Calculated properties

Crystal; Symmetry; Case; Theory; Remark; Result
TiW2NbCo8; P3m1; -; PBEsol; -; "density of states within about 0.4 eV of the Fermi level 1.477 states/eV per atom; spin polarisation near the Fermi level -0.81 %; largest spin moment on one atom 0.095 μB"
Hf3Ta2Ga3; P63/mcm; -; PBE; -; density of states within about 0.4 eV of the Fermi level 0.486 states/eV per atom
ZrTiSiGe; Pm; +0.8% uniaxial strain along [010]; PBEsol; -; "density of states within about 0.4 eV of the Fermi level 0.407 states/eV per atom; energy relative to the unstrained cell 0.555 meV/atom; uniaxial stress, positive in tension 1.385 GPa"
MnFeNi2P2; Pmn21; ε_[100] = -2%, uniaxial; LDA; -; "density of states within about 0.4 eV of the Fermi level 0.723 states/eV per atom; spin polarisation near the Fermi level -51.39 %; largest spin moment on one atom 2.405 μB"
NbW3Se8; Pmm2; ε_[100] = -1%, uniaxial; PBE+D3(BJ); -; "density of states within about 0.4 eV of the Fermi level 0.270 states/eV per atom; energy relative to the unstrained cell 1.231 meV/atom; uniaxial stress, positive in tension -1.875 GPa"
Y2Ni8GaAl; Cmmm; -; LDA; -; density of states within about 0.4 eV of the Fermi level 0.654 states/eV per atom
β-Ag2Te; -; biaxially strained by +1.5% in the (001) plane, cell otherwise fixed; r2SCAN; -; "density of states within about 0.4 eV of the Fermi level 0.139 states/eV per atom; energy relative to the unstrained cell 3.878 meV/atom; mean in-plane stress, positive in tension 1.708 GPa"
KCoNiIn9; P-6m2; (10-10) biaxial strain, ε = +2.4%; TPSS; doubtful: the k-mesh, or the interpolation on it, may be too coarse; density of states within about 0.4 eV of the Fermi level 0.346 states/eV per atom
Sn3Ge7C2; Cm; -; optB86b-vdW; doubtful; density of states within about 0.4 eV of the Fermi level 0.185 states/eV per atom
La5Sn3; P63/mcm; -; PBE; -; density of states within about 0.4 eV of the Fermi level 1.098 states/eV per atom
Nb2TiVO8; Cm; ε_[001] = +1.5%, uniaxial; r2SCAN; -; "density of states within about 0.4 eV of the Fermi level 0.286 states/eV per atom; spin polarisation near the Fermi level 49.40 %; largest spin moment on one atom 1.395 μB"
Sb3B5N8; P3m1; -; r2SCAN+SOC; -; density of states within about 0.4 eV of the Fermi level 0.061 states/eV per atom